According to r2SCAN, the (110) surface of Ag2O3 (Fdd2) has an adsorption energy of H2O by the try's functional of -1.03 eV. According to r2SCAN, a (100) slab of YSbO₃ (P2₁/c, #14) has an adsorption energy of H2O by the try's functional of -0.16 eV. At the r2SCAN level, the (100) surface of Cr2Mo3O12 (Pbcn) (slab: large) shows an adsorption energy of H2O by the try's functional of -1.35 eV. At the r2SCAN level, the (112) surface of HgCrO4 (Cmcm) (slab: large) shows an adsorption energy of H2O by the try's functional of -0.66 eV, an adsorption energy of NH3 by the try's functional of -1.14 eV and an adsorption energy of H2O less that of NH3 by the try's functional of 0.49 eV. At the r²SCAN+rVV10 level, the (110) surface of Cs3Ga2AlTe6 (I4/mcm) shows an adsorption energy of H2O by the try's functional of -0.83 eV.